1. InGaZnO4 quenched into the amorphous state at 270 K ps⁻¹, O atom (neighbours In at 2.06 Å (which has 5 O), In at 2.06 Å (5 O), In at 2.10 Å (5 O); 3.3 Å from the defect) at an O vacancy (charge 0; the missing O was bonded to 2 In and 1 Ga; nearest metals Ga at 1.6 Å, In at 1.7 Å, In at 2.5 Å, In at 3.5 Å and In at 3.5 Å): r2SCAN with a full core hole (remark: such values missed their lab check; a learned potential made the glass) O K-edge absorption onset shift relative to the same atom without the defect 0.00 eV, O K-edge absorption centroid shift relative to the same atom without the defect 0.10 eV